Calculations on AgRbF4 [I4/mcm] with r2SCAN meta-GGA yield an energy gain on self-trapping of an excess electron of 1.11 eV and a separation between the self-trapped electron level and the bottom of the conduction band of 2.23 eV.